{"formula": "Hg₂Li₂RbCsS₄", "sg": "#35", "xc": "HSE06 hybrid DFT", "computed band gap [eV]": 3.45}
{"formula": "Si", "sg": "#12", "case": "1 GPa", "xc": "ωB97X", "computed band gap [eV]": 5.29, "experimental value": "Si (Fd-3m) at ambient pressure: band gap 1.11 eV (300 K)"}